Calculations on Al2BiAs (I-42d) with r2SCAN and r2SCAN+rVV10 yield a largest linear electro-optic coefficient of 1.41 pm/V, a max. electro-optic FOM (n³r) of 51.7 pm/V and a maximum electro-optic figure of merit n³r/ε (ε along the field) of 3.99 pm/V.